First-principles data

A surface Co atom (bonded to 7 Si, and to N of the adsorbate; 0.5 Å below the adsorbate-free surface's top heavy atom) beside intact adsorbed NH2 on uncovered (111) face of CoSi₂ with a terminal silicon–cobalt–silicon trilayer (coverage 0.91 × 10¹⁴ cm⁻²) was studied in r2SCAN+rVV10, where its shortest Co-Si bond distance equals 2.29 Å, its longest Co–Si bond length equals 2.41 Å and its cobalt–nitrogen bond distance to the adsorbate equals 2.06 Å.